Simulation summary

Formula, System, Functional, Remark, Dopant segregation energy ΔE_seg from the middle of the film (negative when favoured) [eV per N]
"m-ZrO₂ (1̄11) slab in vacuum (P21/c, 6 cation layers)", "bare, doped with 2 N for O and 1 O vacancy per 44 Å² cell, dopants in the outermost cation layer", one-shot HSE06 on r²SCAN+rVV10 orbitals and geometries, the same calculation in r2SCAN+rVV10 missed its lab check, -0.490
"m-HfO₂ (1̄11) slab in vacuum (P21/c, 6 cation layers)", "bare, doped with 1 N for O and 1 F for O per 44 Å² cell, dopants in the second cation layer", PBEsol on r²SCAN+rVV10 geometries, the same calculation in r2SCAN+rVV10 missed its lab check, -0.121
a free-standing (101) film of 6 cation layers cut from tetragonal (P42/nmc) Hf0.5Zr0.5O2, "indexed on a 3.6 × 3.6 × 5.2 Å cell, Hf and Zr in alternate planes, bare, doped with 2 N for O and 1 O vacancy per 45 Å² cell, dopants in the outermost cation layer", r²SCAN on r²SCAN+rVV10 geometries, the same calculation in r2SCAN+rVV10 missed its lab check; the doped film is only metastable; the doped film is only metastable with the dopants in the middle, -0.351